With r2SCAN on HSE06 geometries, we obtain for a H interstitial defect neighboring substitutional C on the Al site in alpha-aluminum(III) oxide in R$\bar{3}$c, #167 (defect charge -1, electron spin 1/2, point symmetry ~C1) (remark: this charge is never the stable one) a net unpaired spin on all aluminum atoms combined of 0.03 electrons, a net unpaired spin on all carbon atoms combined of 0.71 electrons, a net unpaired spin on all hydrogen atoms combined of 0.02 electrons and a net unpaired spin on all oxygen atoms combined of 0.25 electrons.

Calculations on an Al vacancy in wurtzite aluminium nitride (charge q = -1, electron spin 1, symmetry ≈ Cs) with PBEsol on HSE06 geometries yield a net unpaired spin on all aluminum atoms combined of 0.04 electrons and a net unpaired spin on all nitrogen atoms combined of 1.96 electrons.